Calculated properties

* Ga4Al5 (space group Cmmm): r²SCAN shear modulus of elasticity 21.1 GPa, elastic modulus 57.9 GPa, Poisson coefficient 0.37, theoretical density 4.51 g/cm3, K 73.4 GPa, universal elastic anisotropy index 0.80
* Ag2 H3 N11 (space group P2$_{1}$/c): r²SCAN shear modulus of elasticity 8.0 GPa, elastic modulus 21.5 GPa, Poisson coefficient 0.34, theoretical density 3.21 g/cm3, K 19.5 GPa, universal elastic anisotropy index 1.7